According to HSE06 + SOC, conduction electrons in chalcopyrite CuBSe2 has a Seebeck coefficient at 600 K (doping 1e+18 per cm³) of -493 μV/K, a Seebeck coefficient at 600 K (doping 1e+19 per cm³) of -301 μV/K, a Seebeck coefficient at 600 K (doping 1e+20 per cm³) of -157 μV/K and a Seebeck coefficient at 600 K (doping 1e+21 per cm³) of -71 μV/K.